At the r2SCAN ΔSCF on r2SCAN+rVV10 geometries level, a surface Hf atom (bonded to 4 O and 3 Cl, and to O of the adsorbate; 1.9 Å below the adsorbate-free surface's top heavy atom) beside intact adsorbed HCOOH on chlorinated m-HfO2(-111) slab with Cl densities of 2.3 nm⁻² (terminal) and 6.9 nm⁻² (bridging) (coverage 0.76 × 10¹⁴ cm⁻²) (remark: its lab check passed, but had no case like this; less sure for a transition metal in a compound) shows a XPS chemical shift of Hf 4f7/2 from the substrate component of 0.39 eV, a Hf 4f7/2 CLS in the initial-state approximation, relative to the substrate peak of 0.41 eV and a core-hole screening contribution to the Hf 4f7/2 BE shift relative to the substrate signal of -0.02 eV.